We ran GGA-PBEsol on neutral antisite Mn on the Fe sublattice (MnFe) in Co4FeMn3 (space group P4/mmm) (supercell size: 32 atoms) and found that its mean density of states in a window of roughly ±0.4 eV centred on EF is 0.827 states/eV per atom, its electron spin polarization in an energy window around EF is 60.51 %, its net spin magnetization integrated over the cell is 66.19 Bohr magnetons and its maximum site-projected spin moment is 2.823 Bohr magnetons.
We ran vdW-DF-C09 on Al substituting for B in BaIr2BP (space group I4mm) (1 in 5) and found that its mean density of states in a window of roughly ±0.4 eV centred on EF is 0.286 states/eV per atom.
When Mo substituting for Hf (13-fold site) in Hf6CoGa2 (space group P-62m) (16.7% Mo) is calculated with GGA-PBEsol, the mean density of states in a window of roughly ±0.4 eV centred on EF is 0.936 states/eV per atom.
We ran BEEF-vdW on Al8CuPtRh2 (space group C222) and found that its mean density of states in a window of roughly ±0.4 eV centred on EF is 0.404 states/eV per atom.
We ran HSE12s on Ru6TiScB (space group F-43m) and found that its mean density of states in a window of roughly ±0.4 eV centred on EF is 0.805 states/eV per atom.
When substitutional Mn on the Co site (MnCo) in Al2AgCo (space group I-4m2) (1-in-9 replacement) is calculated with r²SCAN, the mean density of states in a window of roughly ±0.4 eV centred on EF is 0.407 states/eV per atom, the electron spin polarization in an energy window around EF is -10.23 %, the net spin magnetization integrated over the cell is 3.507 Bohr magnetons and the maximum site-projected spin moment is 3.228 Bohr magnetons.
When TaNb2Ag6 (space group R-3m) is calculated with HSE, the mean density of states in a window of roughly ±0.4 eV centred on EF is 0.256 states/eV per atom and the ΔH_mix relative to NbAg2 (P6/mmm) and TaAg2 (P6/mmm) is -0.473 meV/atom.
We ran HSE on Hf3ZrMo4Si4 (space group Pm) and found that its mean density of states in a window of roughly ±0.4 eV centred on EF is 0.334 states/eV per atom.
When a neutral O interstitial (O(i)) in GaTi8C4 (space group I4/m) (supercell size: 26 atoms) is calculated with HISS, the mean density of states in a window of roughly ±0.4 eV centred on EF is 0.342 states/eV per atom.
When a neutral Ca vacancy (VCa) in Ga2PdPtCa (space group I-4m2) (supercell size: 25 atoms) is calculated with SCAN+rVV10, the mean density of states in a window of roughly ±0.4 eV centred on EF is 0.419 states/eV per atom.
When a neutral Ta vacancy (VTa) (site 4 of 4) in NbTa4Hf3C8 (space group Cm) (supercell size: 48 atoms) is calculated with HISS, the mean density of states in a window of roughly ±0.4 eV centred on EF is 0.205 states/eV per atom.
We ran rVV10 on substitutional P on the Se site (PSe) (site 1 of 5) in Pt4SSe5Te2 (space group P3m1) (1-in-15 replacement) and found that its mean density of states in a window of roughly ±0.4 eV centred on EF is 0.326 states/eV per atom.